First-principles data

Within vdW-DF2, a (11-20) slab of Ga₄NP₃ (P3m1) (9.2 Å thick layer) is found to have an E_vac − E_VBM of 5.63 eV. An ultrathin sheet of CaThBr₆ (Pmma) (thickness of 2 layers) was studied in r²SCAN+rVV10 (remark: doubtful: a label or description may not fit the structure that was computed), where its calculated bandgap equals 2.61 eV. Within LDA, the (100) surface of SrAu2SnSe4 (I222) (10.2 Å film) is found to have a WF of 5.78 eV. Within PET-OMAD-S (machine-learned potential), TaTi₆Nb₅Al₁₂ (I4mm) is found to have a volume of 16.1 Å³ per atom. Within r²SCAN+rVV10, Cd₂Sn₄SeS₅ (Amm2) is found to have a ρ_calc of 5.484 g/cm^3, an average nearest-neighbor distance ⟨dNN⟩ of 2.666 Å, a cell length a of 5.777 Å, a b of 5.777 Å, a cell length c of 17.04 Å and a mean bond length at the S site for 6-fold coordination of 2.865 Å. Within r²SCAN+rVV10, a (010) slab of InAlTe₃ (P2₁/c) (16.2 Å thick layer) is found to have an E_vac − E_VBM of 5.73 eV. A rhenium atom occupying a tantalum lattice site in M-type gadolinium tantalate (C2/c) (25% Re-doped) was studied in TASK, where its total magnetization of the cell equals 30 μB and its largest single-site spin moment (m_max) equals 6.761 μB. Within r²SCAN+rVV10+SOC, Mg substituting for In in Hf5NbIn2 (C2/m) (1 in 8) is found to have a density of states within about 0.4 eV of the Fermi energy of 0.827 states/eV per atom. Within HISS, Si substituting for Sb in Gd3Cu3Sb4 (I-43d) (1 in 16) is found to have a total magnetization of the cell of 85 μB and a largest single-site spin moment (m_max) of 7.089 μB. A (001) slab of molybdenum disilicide (Pnma) (12.5 Å thick layer) was studied in r²SCAN+SOC, where its density of states within about 0.2 eV of the Fermi energy equals 0.184 states/eV per atom. An aluminum atom occupying a germanium lattice site (site 2 of 3) in LaPtGe₃ (P2/m) (16.7% Al-doped) was studied in r2SCAN, where its density of states within about 0.4 eV of the Fermi energy equals 0.363 states/eV per atom. A (100) slab of Cs₂AuMnBr₆ (I4/mmm) (11.6 Å thick layer) was studied in HSE06, where its average nearest-neighbor distance ⟨dNN⟩ equals 2.709 Å, its geometric slab thickness excluding atomic radii equals 11.49 Å and its shortest interatomic distance equals 2.410 Å. Within rev-vdW-DF2, TeP₂O₆ClF (P3) is found to have an electron effective mass of 1.13 m₀. Within optPBE-vdW, Pd₆Ga₆AlCd₂ (R-3) is found to have a calculated bandgap of 0.00 eV. A (100) slab of Ba₂CuN₂ (I4/mmm) (8.0 Å thick layer) was studied in r²SCAN+SOC, where its specific surface energy equals 0.78 J/m2. Within LDA, Hf₄ZrS₉Se (P3m1) is found to have a calculated widest gap in the density of states around EF of 0.371 eV and a calculated HOMO-LUMO energy gap ΔEHL of 0.371 eV. A (110) slab of InNiSb (F-43m) (6.6 Å thick layer) was studied in PBEsol+DMFT, where its maximum dynamically screened moment of a d shell in the paramagnetic state equals 0.073 μB, its largest unscreened (instantaneous) d-shell local moment equals 0.966 μB and its mass enhancement factor equals 1.187. A (010) slab of Sc₅Se₄S (Immm) (5.3 Å thick layer) was studied in PBEsol, where its specific surface energy equals 0.41 J/m2. A (10-10) slab of Ti₂Cu₃Si (P6₃/mmc) (4.2 Å thick layer) was studied in r2SCAN, where its calculated bandgap equals 0.00 eV. Neutral zinc on the tellurium site (site 4 of 5) in Cd₂Zn₃Te₅ (R3m) (40-atom cell, chemical potentials of the pure elements) was studied in r2SCAN (remark: doubtful), where its defect formation enthalpy ΔHf equals 3.56 eV. Within SevenNet-0 (machine-learned potential), a lead atom occupying a titanium lattice site in A15 Ti₃Pt (1/24 substitution) is found to have a substitution energy E_sub of 1.10 eV. A silicon atom occupying a gallium lattice site (next to 1 P and 3 Sb) in InGa₄P₂Sb₃ (Cm) (1/12 substitution) was studied in PBEsol, where its density of states within about 0.4 eV of the Fermi energy equals 0.180 states/eV per atom. Within PBEsol, a neutral tantalum monovacancy in Ta₂MnSe₄ (P-1) (simulation box of 28 atoms) is found to have a density of states within about 0.4 eV of the Fermi energy of 0.438 states/eV per atom, a total magnetization of the cell of 0.043 μB and a largest single-site spin moment (m_max) of 3.846 μB. A neutral Ga vacancy (7-fold site) in Ni3Ga7 (Im-3m) (40-atom cell) was studied in r2SCAN, where its density of states within about 0.4 eV of the Fermi energy equals 0.296 states/eV per atom.